r2SCAN+rVV10 run on KSc27As24Te6 (space group P31m) finished: volume = 23 Å³ per atom